Within r²SCAN+rVV10, ZrMo2O8 (zirconium molybdate) [P-3m1] (at 6 GPa) (remark: doubtful) is found to have a directional harmonic mean hole mass ⟨1/mh*⟩⁻¹ of 4.147 m_e.

Within PBEsol+D3(BJ), BaSiTe3 [C2/m] (remark: doubtful) is found to have a directional harmonic mean hole mass ⟨1/mh*⟩⁻¹ of 0.461 m_e.

Within WC, HfAc2N2Te2 [I4/mmm] is found to have a directional harmonic mean hole mass ⟨1/mh*⟩⁻¹ of 0.298 m_e and a median energy of optical transitions of 4.064 eV.

Within DFT (PBEsol), CdLaPS [R-3m] (at the lattice parameters of LaZnPS) is found to have a directional harmonic mean hole mass ⟨1/mh*⟩⁻¹ of 0.542 m_e, a Hill shear modulus of 32.87 GPa, a Young's modulus E in the Hill approximation of 87.86 GPa, an elastic stiffness coefficient c11 of 137.1 GPa and an elastic stiffness coefficient c12 of 79.60 GPa.

Mg2ZnHgTe4 [Amm2] was studied in DFT (PBEsol), where its directional harmonic mean hole mass ⟨1/mh*⟩⁻¹ equals 0.180 m_e and its total energy with respect to the Pm-ordered phase equals -0.476 meV atom⁻¹.

Within DFT (LDA), CdI2-type silicon disulfide [P-3m1] (at 8 GPa) is found to have a directional harmonic mean hole mass ⟨1/mh*⟩⁻¹ of 0.438 m_e.

Within DFT (r2SCAN), AlSiTaO6 [P42nm] is found to have a directional harmonic mean hole mass ⟨1/mh*⟩⁻¹ of 1.694 m_e.

Sc6TeO12 [R-3] was studied in DFT (r2SCAN) (remark: doubtful), where its directional harmonic mean hole mass ⟨1/mh*⟩⁻¹ equals 1.540 m_e.